Computed values

| Compound | System | Theory | Remark | Result |
|---|---|---|---|---|
| conversion of adsorbed Hf(NH)Cl₃ to adsorbed Hf(HCl)NCl₂ on the Hf/N-terminated HfN(100) surface | - | optB88-vdW//rev-vdW-DF2 | this method puts whole depositions too far uphill | ΔE_rxn (species adsorbed separately) 3.16 eV |
| polar orthorhombic (Pca21) HfO₂ with 12.5% Ce on the cation sites, the dopants filling adjacent cation planes in turn, normal to the b axis | fully relaxed Hf₂₈Ce₄O₆₄ supercell | PBEsol | - | mean strain-clamped static permittivity, electronic plus ionic 25.7; static dielectric tensor component ε_11 at fixed strain, with 1 along the long axis a 22.1; static relative permittivity ε_r along the b axis at constant strain 27.3; static dielectric tensor component ε_33 at fixed strain, with 3 along the polar axis c 27.8 |